[the study of a defect (r2SCAN, along one configuration coordinate)] monoclinic CdCu2S2Se2Sn (C2), Ni_Cu: acceptor-related photoluminescence bandwidth (room temperature) = 0.18 eV